With hybrid DFT (HSE06), we obtain for Cs2RbBi2Cl9 in P321 a calculated VBM–CBM gap of 3.93 eV.
Calculations on KErSnBr6 in P312 with hybrid DFT (HSE06) (remark: 4f levels left out) yield a calculated VBM–CBM gap of 4.27 eV.
Calculations on Tl2HgSnCl4 in C2/m with r2SCAN+rVV10 yield a calculated VBM–CBM gap of 1.86 eV.
Calculations on Rb2Pu2F7 in Cmmm with hybrid DFT (HSE06) yield a calculated VBM–CBM gap of 0.00 eV.
Calculations on Na2SrPuBr8 in P2/m with r2SCAN+U yield a calculated VBM–CBM gap of 0.62 eV.
Calculations on RbAgSeO4 in P63 with DFT (r2SCAN) yield a calculated VBM–CBM gap of 2.53 eV.
Calculations on NbSe2Br2 in P-1 with hybrid DFT (HSE06) yield a calculated VBM–CBM gap of 1.85 eV.
With DFT (r2SCAN), we obtain for SrLa3 in P4/mmm a calculated VBM–CBM gap of 0.00 eV.
Calculations on KGdGe2O6 in C2/c with DFT (r2SCAN) yield a calculated VBM–CBM gap of 4.20 eV.
With DFT (r2SCAN), we obtain for Pd8Pt2Sn in C2/m a calculated VBM–CBM gap of 0.00 eV.
Calculations on C18H14CuN8O8S2 in P-1 with hybrid DFT (HSE06) yield a calculated VBM–CBM gap of 2.75 eV.
Calculations on NpSnBr6 in P-31c with r2SCAN+U yield a calculated VBM–CBM gap of 1.00 eV.
With r2SCAN+U, we obtain for MnVF4 in P21/c a calculated VBM–CBM gap of 2.19 eV.
With hybrid DFT (HSE06), we obtain for Hf2Zr3P2Te4 in R-3m a calculated VBM–CBM gap of 0.00 eV.
Calculations on Sc5PSe4 in I4/m with hybrid DFT (HSE06) yield a calculated VBM–CBM gap of 0.00 eV.
With hybrid DFT (HSE06), we obtain for Na4(SeO4)2·3H2O in Fdd2 a calculated VBM–CBM gap of 5.94 eV.
With DFT (r2SCAN), we obtain for PtCuSb4 in P21/c a calculated VBM–CBM gap of 0.00 eV.
With hybrid DFT (HSE06), we obtain for Ca5Sn2P6 in Pbam a calculated VBM–CBM gap of 1.19 eV.
Calculations on K4IrO5 in I4 with hybrid DFT (HSE06) yield a calculated VBM–CBM gap of 2.39 eV.
With DFT (r2SCAN), we obtain for AgAu3Ga2 in C2/c a calculated VBM–CBM gap of 0.00 eV.
Calculations on BaSn3Ge in Cm with hybrid DFT (HSE06) yield a calculated VBM–CBM gap of 0.00 eV.
Calculations on Ta2O3(TeO3)2 in P21/c with hybrid DFT (HSE06) yield a calculated VBM–CBM gap of 4.70 eV.
With hybrid DFT (HSE06), we obtain for C10H15Br2N3Zn in P-1 a calculated VBM–CBM gap of 3.58 eV.
Calculations on Rb2TlInCl4 in P2/m with hybrid DFT (HSE06) yield a calculated VBM–CBM gap of 3.73 eV.